formula & case & method & remark & log10 of the reverse rate constant in s⁻¹ at 300 °C, per site at unit coverages \\
\hline
reaction Ru(C6H6)(tmm)* → Ru(CH2C(CH)CH2)(C6H6)* + H* on Ru(0001) precovered with 12.6 O per nm² & 1.59 nm² cell, tmm: trimethylenemethane & harmonic transition-state theory on RPBE//rev-vdW-DF2 & the barrier may be too low, as DFT didn't follow the whole path & 13.1 \\